Calculated properties

At the DFT-LDA level, BaGaAlTe₄ (P4/nbm) shows a calculated band gap of 0.97 eV.
According to MACE-MPA-0 (machine-learned potential), a neutral Ga-on-Sc antisite in Sc2In3GaN6 (C2/m) (36-atom cell, from the pure elements) has a formation energy of 3.72 eV.